{"compound": "trigonal CdTe", "space_group": "P3m1", "method": "HSE06@PBE", "theoretical largest eigenvalue gap in the neighborhood of the Fermi level [eV]": 1.570, "theoretical gap between the highest occupied and lowest unoccupied levels [eV]": 1.570, "lab value": "CdTe (F-43m): band gap 1.45 eV (bulk)"}
{"compound": "PtCoSi4", "space_group": "R-3m", "system": "(11-20) surface, 5.8 Å film", "method": "MACE-MPA-0 (machine-learned potential)", "surface formation energy [J/m²]": 1.35}
{"compound": "triclinic Sn2GeSiO8", "space_group": "P-1", "method": "GGA-PBEsol", "average nearest-neighbor distance around Sn (CN = 6) [Å]": 2.050}
{"compound": "tetragonal Ru2LaSi2", "space_group": "I4/mmm", "method": "GGA-PBEsol", "electronic density of states near the Fermi level (within about 0.2 eV) [states/eV per atom]": 0.445}
{"compound": "Heusler FeRu2Si(110)", "system": "8.3 Å film", "method": "GGA-PBE", "electronic density of states near the Fermi level (within about 0.2 eV) [states/eV per atom]": 0.897, "DOS spin polarization near E_F [%]": 15.91, "maximum local spin moment [μB]": 3.000}
{"compound": "monoclinic GaRu2P(100)", "space_group": "P2_1", "system": "9.5 Å film", "method": "GGA-PBEsol", "work function [eV]": 4.62}
{"compound": "B2 CoFe", "space_group": "Pm-3m", "system": "(110) surface, 11.9 Å film", "method": "GGA-PBEsol", "average nearest-neighbor distance [Å]": 2.394, "distance between the top and bottom atomic planes of the slab [Å]": 9.970, "minimum interatomic distance [Å]": 2.328}
{"compound": "tetragonal WGeSi(110)", "space_group": "I4mm", "system": "4.6 Å film", "method": "PW91", "work function [eV]": 4.54}
{"compound": "rhombohedral Sn3WS8", "space_group": "R-3m", "system": "neutral sulfur interstitial (S_i), 24-atom cell, from the pure elements", "method": "GGA-PBE", "E_form [eV]": 0.60}
{"compound": "tetragonal Ga3AsSb2(100)", "space_group": "I-4m2", "system": "8.5 Å film", "method": "r²SCAN", "surface formation energy [J/m²]": 0.58}
{"compound": "hexagonal Al6ThLu", "space_group": "P-6m2", "method": "r²SCAN", "bulk modulus B [GPa]": 84}
{"compound": "monoclinic NaOH", "space_group": "P2_1/m", "system": "fluorine dopant on an oxygen site (FO), 1 in 8", "method": "GGA-PBEsol", "remark": "doubtful: the cell's symmetry or starting geometry may have kept it from a lower structure", "cell length a [Å]": 3.390, "lattice constant b [Å]": 3.396, "unit-cell edge length c [Å]": 6.715, "mean nearest-neighbor distance d_NN of the dopant site [Å]": 1.004, "atomic volume change ΔΩ/Ω_0 [%]": 19.75}
{"compound": "AlN(10-10)", "system": "10.8 Å film", "method": "r²SCAN", "surface formation energy [J/m²]": 2.41}
{"compound": "MgSc2S4", "space_group": "I41/amd", "method": "GGA-PBEsol", "cell length a [Å]": 7.487, "unit-cell edge length c [Å]": 10.58}
{"compound": "Ti2LiO4 spinel", "method": "GGA-PBE", "electronic density of states near the Fermi level (within about 0.4 eV) [states/eV per atom]": 0.354}
{"compound": "hexagonal BP", "space_group": "P6_3/mmc", "system": "free-standing 2D crystal, 1 layer", "method": "HSE", "theoretical E_gap [eV]": 1.38, "lab value": "bulk BP (zinc blende, F-43m): band gap 2.0 eV"}
{"compound": "wurtzite CdS(10-10)", "space_group": "P6_3mc", "system": "10.9 Å film", "method": "MACE-MPA-0 (machine-learned potential)", "surface formation energy [J/m²]": 0.29}
{"compound": "Ti2Cu", "space_group": "I4/mmm", "system": "(001) surface, 21.2 Å film", "method": "WC", "remark": "doubtful: it includes the strain energy of another functional's geometry", "surface formation energy [J/m²]": 2.77}
{"compound": "MoS2", "system": "iodine dopant on a sulfur site (IS) in a sheet, 7.14% I", "method": "DFT-LDA", "remark": "doubtful", "work function [eV]": 4.60}
{"compound": "monoclinic Mo2SiGe", "space_group": "P2_1", "method": "GGA-PBEsol", "remark": "doubtful: it includes the strain energy of another functional's geometry", "enthalpy of formation [eV per atom]": -0.20}
{"compound": "monoclinic CrPS4", "space_group": "C2/m", "system": "free-standing 2D crystal, 1 layer", "method": "DFT-LDA", "valence band maximum below the vacuum level [eV]": 5.77}
{"compound": "Ga2BAs3", "space_group": "P3m1", "system": "(11-20) surface, 3.9 Å film", "method": "GGA-PBEsol", "CBM depth below vacuum [eV]": 3.82}
{"compound": "hexagonal Nb3Ta2N5", "space_group": "P-6m2", "system": "hafnium dopant on a tantalum site (HfTa), 1 in 8", "method": "GGA-PBEsol", "remark": "doubtful", "electronic density of states near the Fermi level (within about 0.4 eV) [states/eV per atom]": 0.161}
{"compound": "Na2LiAg2F5", "space_group": "Imm2", "method": "vdW-DF", "reciprocal of the direction-averaged inverse hole effective mass [mₑ]": 2.215}
{"compound": "rhombohedral AlBN2", "space_group": "R3m", "system": "neutral vacant nitrogen site (VN) (next to 1 Al and 3 B), 28-atom cell", "method": "r²SCAN", "total spin magnetic moment of the cell [μB]": 0.999, "maximum local spin moment [μB]": 0.097}
{"compound": "4H-SiC", "space_group": "P63mc", "system": "(10-10) surface, 10.7 Å film, hydrogen-capped", "method": "HSE", "theoretical E_gap [eV]": 3.62, "lab value": "bulk SiC (4H, P63mc): band gap 3.25 eV (indirect)"}
{"compound": "hexagonal Nb4Zr3HfN8", "space_group": "P-6m2", "method": "GGA-PBE", "remark": "doubtful: it includes the strain energy of another functional's geometry", "enthalpy of formation [eV per atom]": -1.43}
{"compound": "rhombohedral Pb5Se4Te", "space_group": "R-3m", "method": "DFT-LDA", "theoretical E_gap [eV]": 0.26}
{"compound": "zinc-blende HgSe", "space_group": "F-43m", "system": "Al substituting for Hg, 12.5% Al", "method": "GGA-PBEsol", "theoretical gap between the highest occupied and lowest unoccupied levels [eV]": 0.000}
{"compound": "tetragonal Sr4Pd8As4BiSbP2", "space_group": "I4mm", "method": "GGA-PBEsol", "electronic density of states near the Fermi level (within about 0.4 eV) [states/eV per atom]": 0.422}
{"compound": "Sn2Cr", "system": "(0001) surface slab, about 7 Å thick", "method": "GGA-PBE", "total magnetic moment per atom [Bohr magnetons per atom]": 1.13}
{"compound": "B27 TiSi(001)", "system": "10.0 Å film", "method": "WC", "electronic density of states near the Fermi level (within about 0.2 eV) [states/eV per atom]": 0.869}